Calculated properties

OH-covered wurtzite CoO(0001) (5.7 bridging OH/nm²) as a model for the native oxide on Co, reaction O-H* + HfCp(NMe2)3 → O-Hf(C5H5)(NMe2)2* + HNMe2 (HfCp(NMe2)3 = (cyclopentadienyl)tris(dimethylamido)hafnium), 1.40 nm² supercell / optB88-vdW//r2SCAN+rVV10 (remark: not checked against measurements; this method nearly closes the oxide's gap) / energy change of reaction from isolated reactants to adsorbed products: -3.03 eV / reaction energy from the separated reactants to the separated products: -2.42 eV / desorption energy of the gaseous by-product: 0.61 eV
a-HfO2 (6.7 OH/nm²), reaction Hf(NO3)4 → Hf(NO3)3* + NO3* at a full inhibitor layer of aniline (bound by aniline + OH* → C6H6N* + H2O; 4.2 per nm²), less one molecule per cell,, 1.19 nm² supercell / HSE06-D3(BJ)//r2SCAN+rVV10 (remark: not checked against measurements; one patch of a glass that a learned potential made) / energy change of reaction from isolated reactants to adsorbed products: -0.38 eV
bare W(110) surface, dichlorobis(cyclopentadienyl)hafnium adsorbed on a full inhibitor layer of butanethiol (bound by BuSH → C4H9S* + ½ H2; 6.1 per nm²), less one molecule per cell,, 1.48 nm² supercell / transition-state theory on optB88-vdW//r2SCAN+rVV10 (remark: not checked against measurements; the reference layer relaxed to a lower form; with estimated vibrations) / Arrhenius activation energy of molecular desorption at 250 °C: 0.72 eV / log10 of the first-order rate constant for molecular desorption in s⁻¹ at 150 °C: 9.0 / log10 of the first-order rate constant for molecular desorption in s⁻¹ at 250 °C: 10.7 / log10 of the first-order rate constant for molecular desorption in s⁻¹ at 350 °C: 11.8
bare Mo(110) surface, MoCl5 adsorbed on a full inhibitor layer of octylphosphonic acid (bound by OctPO3H2 → PC8H18O3* + ½ H2; 5.9 per nm²), 1.54 nm² supercell / rev-vdW-DF2//r2SCAN+rVV10 (remark: not checked against measurements; the adsorbed precursor is ionized, so this holds only at about one per cell) / molecular ΔE_ads (negative for binding): -1.05 eV
bare Cu(111) surface, bis(1-dimethylamino-2-propoxo)copper adsorbed, 1.48 nm² supercell / r2SCAN+rVV10 (remark: a lower, reacted state exists) / molecular ΔE_ads (negative for binding): -2.65 eV
bare Ru(10-10) surface, reaction HfCl4 → HfCl3* + Cl* at a full inhibitor layer of (dimethylamino)trimethylsilane (bound by SiMe3(NMe2) → SiC5H14N* + ½ H2; 2.2 per nm²), 0.92 nm² supercell / rev-vdW-DF2//r2SCAN+rVV10 (remark: not checked against measurements; its electronic state is in doubt; r2SCAN+rVV10's magnetism here may be an artefact; the top may be a constrained point on the way into the layer) / transition-state energy relative to the separated reactants: -0.27 eV / ΔETS = ETS(with inhibitor) − ETS(without inhibitor), best site on each surface: 3.43 eV
amorphous WO3, OH coverage 4.1 nm⁻² (native WOx model), reaction O-[C6H11]* + Ru(EtCp)2 → O-Ru(EtCp)* + [C6H11]EtCp (Ru(EtCp)2 = bis(ethylcyclopentadienyl)ruthenium) at a full inhibitor layer of 3-hexyne (bound by hexyne + H* → C6H11*; 2.7 per nm²), 10 Pa gas pressure, 1.46 nm² cell / transition-state theory on r2SCAN+rVV10 (remark: not checked against measurements; a surface atom is drawn up, over an unknown barrier; from a constrained structure, not a true saddle; one patch of a glass that a learned potential made; with estimated vibrations) / log10 of the forward prefactor in s⁻¹ at 250 °C, with the adsorbed state as the initial state: 13.2
bare TiN(100), reaction MoO2Cl2 → MoO2Cl2* (between the inhibitors) at a full inhibitor layer of p-toluidine (bound by toluidine → C7H8N* + ½ H2; 5.6 per nm²), less one molecule per cell,, 1.78 nm² cell, gas at 10 Pa / transition-state theory on rev-vdW-DF2//r2SCAN+rVV10 (remark: not checked against measurements; from a constrained structure, not a true saddle; the top may be a constrained point on the way into the layer; with estimated vibrations) / Arrhenius activation energy of the reaction from the adsorbed state at 400 °C: 1.56 eV / log10 of the surface reaction rate constant relative to the adsorbed state, k in s⁻¹, T = 400 °C: -0.8 / log10 of the rate constant of the reverse reaction in s⁻¹ at 400 °C: -12.0 / decadic logarithm of the reaction probability per incident molecule at 400 °C: -14.7
a-Si3N4 slab terminated by NH2 (4.3 nm⁻²) and NH (4.3 nm⁻²), H2O adsorbed on a full inhibitor layer of 1,2,4-triazole (bound by triazole + NH2* → C2H2N3* + NH3; 3.4 per nm²), 1.16 nm² supercell / optB88-vdW//r2SCAN+rVV10 (remark: r2SCAN+rVV10 missed its lab check on layers' densities and losses; one patch of a glass that a learned potential made; the slab has a lower form) / molecular ΔE_ads (negative for binding): -0.75 eV
methylated amorphous SiO2 with 2.8 Si-CH3/nm² and 1.4 OH/nm² (model of SiOCH), dicarbonyl(cyclopentadienyl)cobalt adsorbed on a full inhibitor layer of acetic acid (bound by AcOH + OH* → C2H3O2* + H2O; 0.7 per nm²), 1.45 nm² supercell / transition-state theory on optB88-vdW//r2SCAN+rVV10 (remark: not checked against measurements; one patch of a glass that a learned potential made; the slab may have a lower form; with estimated vibrations) / Arrhenius activation energy of molecular desorption at 250 °C: 0.82 eV / log10 of the first-order rate constant for molecular desorption in s⁻¹ at 150 °C: 7.4 / log10 of the first-order rate constant for molecular desorption in s⁻¹ at 250 °C: 9.3 / log10 of the first-order rate constant for molecular desorption in s⁻¹ at 350 °C: 10.6
a-Al2O3 (7.2 OH/nm²), MoO2Cl2 adsorbed on a full inhibitor layer of octylphosphonic acid (bound by OctPO3H2 → OctPO3H2*; 4.5 per nm²), less one molecule per cell,, 10 Pa gas pressure, 1.11 nm² cell / transition-state theory on rev-vdW-DF2//r2SCAN+rVV10 (remark: not checked against measurements; one patch of a glass that a learned potential made; the reference layer relaxed to a lower form; the slab has a lower form; with estimated vibrations) / log10(θ) at adsorption-desorption equilibrium for the intact molecule, 400 °C, reactions ignored: -8.8
bare C54-phase TiSi2(001), reaction [C2H5O]* + Hf(NMe2)4 → NMe2* + [C2H5O]Hf(NMe2)3 (Hf(NMe2)4 = tetrakis(dimethylamido)hafnium) at a full inhibitor layer of ethanol (bound by EtOH → C2H5O* + H*; 5.1 per nm²), 10 Pa gas pressure, 1.57 nm² cell / transition-state theory on rev-vdW-DF2//r2SCAN+rVV10 (remark: not checked against measurements; a surface atom is drawn up, over an unknown barrier; from a constrained structure, not a true saddle; includes a rearrangement of the surface; the slab has a lower form; the top may be a constrained point on the way into the layer; with estimated vibrations) / Arrhenius activation energy of the reaction from the adsorbed state at 250 °C: 1.03 eV / log10 of the surface reaction rate constant relative to the adsorbed state, k in s⁻¹, T = 250 °C: -1.8 / decadic logarithm of the reaction probability per incident molecule at 250 °C: -17.1
amorphous MoO3 with 4.1 OH per nm² (a model of molybdenum's native oxide), carrying the product of O-H* + Ru(C6H6)(chd) → O-Ru(C6H6)(chd·H)*, H2 adsorbed, 10 Pa gas pressure, 1.46 nm² cell / transition-state theory on optB88-vdW//r2SCAN+rVV10 (remark: not checked against measurements; one patch of a glass that a learned potential made; the precursor's own reaction is doubtful) / log10(θ) at adsorption-desorption equilibrium for the intact molecule, 250 °C, reactions ignored: -7.8
disordered RuO2 layer on Ru(0001), with 3.8 OH per nm² (a model of ruthenium's native oxide), carrying the product of O-H* + RuO4 → O-RuO3(OH)*, H2 adsorbed, 1.57 nm² supercell / r2SCAN+rVV10 (remark: one patch of a glass that a learned potential made; the reference surface relaxed to a lower form) / adsorption-induced change in cell dipole moment, positive with the positive end outward: -0.03 e Å / adsorption-induced work function change: 0.04 eV / shift in the adsorption energy due to zero-point vibrations: 0.13 eV / entropy change on adsorption (harmonic approximation, 250 °C, 1 bar): -116 J/(mol K)
bare cubic TaN(100), distorted, reaction MoO2Br2 → MoOBr2* + O*, 1.54 nm² cell, gas at 10 Pa / transition-state theory on r2SCAN+rVV10 (remark: this method missed its lab check on sticking probabilities; a higher saddle may lie on the way; its electronic state is in doubt; other bonds change too; the ideal slab's distortion is peculiar to this cell; the saddle may be that of another motion; with estimated vibrations) / log10 of the forward prefactor in s⁻¹ at 250 °C, with the adsorbed state as the initial state: 12.8 / log10 of the surface reaction rate constant relative to the adsorbed state, k in s⁻¹, T = 250 °C: 1.1
OH-passivated 4H-SiC(0001) (one Si–OH bond per topmost Si), reaction O-H* + RuCp2 → O-Ru(C5H5)* + CpH (RuCp2 = bis(cyclopentadienyl)ruthenium), 0.98 nm² supercell / r2SCAN+rVV10 (remark: this method missed its lab check on barriers; a lower path may exist; on the hexagonally stacked one of this polytype's two terraces) / reaction barrier from the adsorbed state: 2.94 eV / transition-state energy relative to the separated reactants: 2.37 eV